Q: What does HSE06 on r2SCAN geometries give for an In atom (bonded to 6 O at 2.14 to 2.35 Å) in a-InGaZnO4 (cooling rate 3 K/ps) (defect-free, melt-quenched sample 4) (remark: such values missed their lab check, which had only other elements; a learned potential made the glass)?
A: The ¹¹⁵In C_Q is 162 MHz.